| Compound | Space group | System | Theory | Result | lab value |
|---|---|---|---|---|---|
| chalcopyrite CdSnP2 | I-42d | Hg atom occupying a Cd lattice site, site fraction 1/8 | r2SCAN50 | calculated widest band gap in the vicinity of the Fermi level 3.378 eV; calculated gap between the highest occupied and lowest unoccupied levels 3.378 eV | undoped CdSnP2 (I-42d): band gap 1.23 eV (77 K, direct, A transition, photoluminescence) |
| HfSn4S2Se8 | P3m1 | P atom occupying a S lattice site (site 2 of 2), dopant: P, 12.5% | r2SCAN+D3(BJ) | calculated widest band gap in the vicinity of the Fermi level 0.259 eV; calculated gap between the highest occupied and lowest unoccupied levels 0.000 eV | - |
| CaV2O6 | C2/m | W atom occupying a vanadium lattice site, site fraction 1/6 | DD-PBE0 | calculated widest band gap in the vicinity of the Fermi level 3.267 eV; calculated gap between the highest occupied and lowest unoccupied levels 1.573 eV; M_tot per cell 1 μ_B; maximum site-projected spin moment 0.421 μ_B | - |
| Ga3Al5P7As | R3m | B atom occupying a Ga lattice site (site 1 of 3), site fraction 1/9 | DFT-HSE06 | calculated widest band gap in the vicinity of the Fermi level 2.043 eV; calculated gap between the highest occupied and lowest unoccupied levels 2.043 eV | - |
| MgBeSn2P4 | I-4 | Zn atom occupying a Mg lattice site, site fraction 1/4 | DFT-r2SCAN | calculated widest band gap in the vicinity of the Fermi level 1.463 eV; calculated gap between the highest occupied and lowest unoccupied levels 1.463 eV | - |
| LiYB4H16 | P-42m | - | rev-vdW-DF2 | calculated widest band gap in the vicinity of the Fermi level 5.496 eV; calculated gap between the highest occupied and lowest unoccupied levels 5.496 eV | - |
| Pb3SnS4 | Pmn21 | - | DFT (LDA) | calculated widest band gap in the vicinity of the Fermi level 0.367 eV; calculated gap between the highest occupied and lowest unoccupied levels 0.367 eV | - |
| CaHfV2O8 | I-4m2 | neutral V vacancy (site 1 of 2), 36-atom cell | DFT-r2SCAN | calculated widest band gap in the vicinity of the Fermi level 1.150 eV; calculated gap between the highest occupied and lowest unoccupied levels 0.483 eV | - |
| K2AsHF6 | P1 | neutral F vacancy (site 5 of 6), calculated in a cell of 30 atoms | DFT-HSE06 | calculated widest band gap in the vicinity of the Fermi level 2.786 eV; calculated gap between the highest occupied and lowest unoccupied levels 2.786 eV; M_tot per cell 1 μ_B | - |
| Cs2NaLi3As2 | Pm | neutral Li vacancy (next to 3 As, 1 Li and 2 Na), calculated in a cell of 32 atoms | LAK | calculated widest band gap in the vicinity of the Fermi level 1.147 eV; calculated gap between the highest occupied and lowest unoccupied levels 0.000 eV | - |
| Fr2KAlCl6 | Fm-3m | Sr atom occupying a K lattice site, site fraction 1/4 | DFT-HSE06 | calculated widest band gap in the vicinity of the Fermi level 5.559 eV; calculated gap between the highest occupied and lowest unoccupied levels 0.000 eV | - |
| PtOF2 | - | sheet | DFT-PBEsol | calculated widest band gap in the vicinity of the Fermi level 0.704 eV; calculated gap between the highest occupied and lowest unoccupied levels 0.704 eV | - |
| CsTiO6I | P312 | neutral O interstitial, 27-atom cell | DFT (LDA) | calculated widest band gap in the vicinity of the Fermi level 1.843 eV; calculated gap between the highest occupied and lowest unoccupied levels 1.843 eV | - |
| Sc2GaAlN4 | Cm | B atom occupying an Al lattice site, site fraction 1/4 | DFT-HSE06 | calculated widest band gap in the vicinity of the Fermi level 3.272 eV; calculated gap between the highest occupied and lowest unoccupied levels 3.272 eV | - |
| PbCd7S8 | Amm2 | - | PBEsol+D3(BJ) | calculated widest band gap in the vicinity of the Fermi level 0.533 eV; calculated gap between the highest occupied and lowest unoccupied levels 0.533 eV | - |
| α-TeO2 | - | Mo atom occupying a Te lattice site, dopant: Mo, 25% | DFT-HSE06 | calculated widest band gap in the vicinity of the Fermi level 1.676 eV; calculated gap between the highest occupied and lowest unoccupied levels 1.676 eV; M_tot per cell 2 μ_B | undoped TeO2 (P41212): optical gap 3.5 eV |